Calculated properties

We ran transition-state theory on optB88-vdW//r²SCAN+rVV10 on the reaction OH* + BuPO3H2 → O2P(OH)Bu* + H2O (BuPO3H2 = butylphosphonic acid) on amorphous SiO₂ film surface with an areal OH density of 4.1/nm² (1.45 nm² cell, gas at 10 Pa) (remark: r2SCAN+rVV10 missed its lab check on sticking probabilities; one patch of a glass that a learned potential made; the slab has a lower form) and found that its Arrhenius activation energy of the reaction from the adsorbed state (250 °C) is 1.03 eV, its log10 of the rate constant of the reaction from the adsorbed state in s⁻¹ (250 °C) is 2.1, its log10 of the reverse rate constant in s⁻¹ (250 °C) is 4.4 and its log10 of the reaction probability per collision (250 °C) is -2.6.